Calculated properties

formula	space group	method	result
KNa<sub>2</sub>BAs<sub>2</sub>	#139	r²SCAN	electronic part of the relative permittivity (ε<sub>el</sub>) 4.58
NaBaP	#189	r²SCAN	electronic part of the relative permittivity (ε<sub>el</sub>) 7.29; lowest optic-mode frequency ω<sub>opt</sub>,min 67 cm⁻¹; frequency of the highest optical mode at the Γ point (LO–TO splitting included) 258 cm⁻¹; in-phase vibration frequency of Na and its periodic replicas 159 cm⁻¹
K<sub>3</sub>Be<sub>2</sub>F<sub>7</sub>	#20	r²SCAN	electronic part of the relative permittivity (ε<sub>el</sub>) 1.85
Cs2AgClF8	Immm	r²SCAN	electronic part of the relative permittivity (ε<sub>el</sub>) 2.58; min. optical phonon freq. (Γ point) 36 cm⁻¹; frequency of the highest optical mode at the Γ point (LO–TO splitting included) 646 cm⁻¹; lowest polar phonon frequency 44 cm⁻¹; zero-frequency birefringence 1.21
RbTlI<sub>3</sub>Br	#107	r²SCAN	electronic part of the relative permittivity (ε<sub>el</sub>) 4.61; min. optical phonon freq. (Γ point) 17 cm⁻¹; frequency of the highest optical mode at the Γ point (LO–TO splitting included) 168 cm⁻¹
AgNbCl<sub>6</sub>	#148	r²SCAN	electronic part of the relative permittivity (ε<sub>el</sub>) 5.43
2H-LiNbSe<sub>2</sub>	#194	r²SCAN	electronic part of the relative permittivity (ε<sub>el</sub>) 12.74; min. optical phonon freq. (Γ point) 46 cm⁻¹; frequency of the highest optical mode at the Γ point (LO–TO splitting included) 396 cm⁻¹
Na<sub>4</sub>Sn<sub>3</sub>O<sub>8</sub>	#213	r²SCAN	electronic part of the relative permittivity (ε<sub>el</sub>) 3.14; lowest optic-mode frequency ω<sub>opt</sub>,min 78 cm⁻¹; frequency of the highest optical mode at the Γ point (LO–TO splitting included) 624 cm⁻¹; in-phase vibration frequency of Na and its periodic replicas 221 cm⁻¹
Cu<sub>2</sub>P<sub>2</sub>SeS	#9	r²SCAN	electronic part of the relative permittivity (ε<sub>el</sub>) 12.04; min. optical phonon freq. (Γ point) 68 cm⁻¹; frequency of the highest optical mode at the Γ point (LO–TO splitting included) 473 cm⁻¹; Pekar factor 1/ε<sub>∞</sub> − 1/ε_0 0.0072
Ca<sub>8</sub>Si<sub>19</sub>O<sub>40</sub>F<sub>12</sub>	#1	PBEsol	electronic part of the relative permittivity (ε<sub>el</sub>) 2.41; min. optical phonon freq. (Γ point) 22 cm⁻¹; frequency of the highest optical mode at the Γ point (LO–TO splitting included) 1207 cm⁻¹
LiTlHgTe<sub>2</sub>	#119	r²SCAN	electronic part of the relative permittivity (ε<sub>el</sub>) 11.08
cubic perovskite cesium lead tribromide	-	r²SCAN	electronic part of the relative permittivity (ε<sub>el</sub>) 4.28
Mg<sub>7</sub>H<sub>12</sub>F<sub>2</sub>	#12	HSE06	electronic part of the relative permittivity (ε<sub>el</sub>) 3.20; min. optical phonon freq. (Γ point) 79 cm⁻¹; frequency of the highest optical mode at the Γ point (LO–TO splitting included) 1502 cm⁻¹
Sr<sub>2</sub>ZrSi<sub>3</sub>O<sub>10</sub>	#2	r²SCAN	electronic part of the relative permittivity (ε<sub>el</sub>) 3.29; min. optical phonon freq. (Γ point) 76 cm⁻¹; frequency of the highest optical mode at the Γ point (LO–TO splitting included) 1038 cm⁻¹; average frequency of the IR-active modes 185 cm⁻¹
MgSnP<sub>2</sub>	#115	r²SCAN	electronic part of the relative permittivity (ε<sub>el</sub>) 8.43; min. optical phonon freq. (Γ point) 96 cm⁻¹; frequency of the highest optical mode at the Γ point (LO–TO splitting included) 395 cm⁻¹
TiNF	Pmmn	r²SCAN	electronic part of the relative permittivity (ε<sub>el</sub>) 7.73